r2SCAN predicts that AlGaAs₂(001) contacted by PtTe has an interface energy per unit area of 0.66 J/m^2. r2SCAN with hybrid band edges predicts that the amorphous SiO₀.₈N₀.₈/InAs interface (remark: a learned potential made the glass; this method failed its lab check) has a ΔEc (SiO0.8N0.8 minus InAs) of 4.072 eV and a ΔEv (barrier for holes from InAs into SiO0.8N0.8) of 2.12 eV. r2SCAN+rVV10 gives TlBiTe₂(101̄4) [R3̄m] covered by Ta(100) [Im3̄m] (remark: this method failed a lab check: work of separation) an ideal work of separation of 2.79 J/m^2. r2SCAN+rVV10 gives AgScO₂(0001) [R3̄m] covered by CoGa(110) [Pm3̄m] a shortest interatomic distance across the interface of 2.48 Å and an interface dipole of 1.02 eV.